First-principles data

Calculations on the etch step (*O)HfF3 + HCl(g) → *OH + HfClF3(g) (HCl breaking the last Hf-O back bond; once the site has reacted with 2 HF; Hf in place of the reacting Si atom; the site also has a dative bond to *OH) on hydroxylated (101) face of α-cristobalite (SiO₂) bearing 4.9 Q³ silanols per nm² (1.63 nm² surface cell) with r2SCAN+rVV10 (remark: not checked against measurements; the reference surface relaxed to a lower form) yield a reactant adsorption energy (negative if bound) of -0.39 eV, an E(separated products) − E(separated reactants) of 1.14 eV and a ΔE_rxn (separated reactants → separated products, best site found) of 1.04 eV.
Calculations on the etch step (*Si)3Si• + CH3Cl(g) → (*Si)3SiCl + CH3(g) (the dangling bond taking Cl from CH3Cl) on slab of Si(111) whose top-layer atoms are each capped with one H (1.15 nm² surface cell) with HSE06-D3(BJ)//r2SCAN+rVV10 (remark: not checked against measurements) yield a reactant adsorption energy (negative if bound) of -0.26 eV, an E(separated products) − E(separated reactants) of -0.50 eV, a ΔE_rxn from isolated reactants to adsorbed products (before desorption) of -0.55 eV and a desorption energy E_des of the volatile product of 0.05 eV.
With rev-vdW-DF2//r2SCAN+rVV10, we obtain for the reaction GeCl4(g) → GeCl3* + Cl* (dissociative adsorption; GeCl3 goes to the Si atom and Cl to the Ge atom) at neighbouring atoms of two dimers in one row (bare Si and bare Ge) on otherwise H-terminated Si(001)-(2×1) (2.36 nm² surface cell) (remark: not checked against measurements) an adsorption energy before reaction (negative if bound) of -0.41 eV, a ΔE_rxn from the separated reactants to the product of -2.83 eV and an energy change from the separated reactants to the product, at the best site located of -3.16 eV.